Calculated properties

## the gas-phase ion-pair formation e⁻ + Nb(NH2) → Nb⁺ + NH2⁻ + e⁻
ωB97M-V//ωB97X-D3(BJ) results
remark: not checked against measurements; an atom's spin-orbit lowering may be too small
reaction threshold energy from thermochemistry at 0 K: 9.75 eV

## electron-impact fragmentation of RhOBr2 gas into the cation RhOBr⁺ and the atomic anion Br⁻
B2GP-PLYP-D3(BJ)//ωB97X-D3(BJ) results
remark: not checked against measurements; a ground state's spin is unsure
reaction threshold energy from thermochemistry at 0 K: 9.15 eV

## gas-phase negative-ion formation process TaH + e⁻ → H + Ta⁻
B2GP-PLYP-D3(BJ)//ωB97X-D3(BJ) results
remark: not checked against measurements; includes a large, rough spin-orbit shift; a ground state's spin is unsure; an atom's spin-orbit lowering may be too small
reaction threshold energy from thermochemistry at 0 K: 2.48 eV

## electron-impact fragmentation of CaI2 gas into the cation CaI⁺ and the atomic anion I⁻
r²SCAN-D4//ωB97X-D3(BJ) results
remark: not checked against measurements
reaction threshold energy from thermochemistry at 0 K: 6.60 eV

## e + ZrF(OH) → OH + ZrF+ + 2e (dissociative ionization, gas phase)
PBE0-D3(BJ)//ωB97X-D3(BJ) results
remark: not checked against measurements; a ground state's spin is unsure
reaction threshold energy from thermochemistry at 0 K: 12.16 eV

## the gas-phase dissociative ionization e⁻ + FeH2(CO) → FeH2 + CO⁺ + 2 e⁻
ωB97M-V//ωB97X-D3(BJ) results
remark: not checked against measurements; a ground state's spin is unsure
reaction threshold energy from thermochemistry at 0 K: 14.57 eV

## reaction Sb(SiH3)2(g) + e⁻ → Sb(SiH3)(g) + SiH3⁻(g)
r²SCAN-D4//ωB97X-D3(BJ) results
remark: not checked against measurements
reaction threshold energy from thermochemistry at 0 K: 0.98 eV

## gas-phase dissociative electron attachment e⁻ + SiBr(NMe2)3 → SiBr(NMe2)2 + NMe2⁻
ωB97M-V//ωB97X-D3(BJ) results
remark: not checked against measurements
reaction threshold energy from thermochemistry at 0 K: 3.77 eV